interfacial W in the Rh(111)/two-layer graphene coincidence supercell, minimum-energy site, area per solute 0.81 nm², surface cells matched 13:16, θ = 13.9°, ε_graphene = -1.6% and -1.6%; r2SCAN+rVV10 (remark: an idealized interface, with no sites tried inside the graphene); shortest W-Rh distance from the solute 2.59 Å; Bader charge of the W solute 1.25 e; Hirshfeld magnetic moment of the W solute 0.00 μB; Voronoi volume of the W solute 13.2 Å³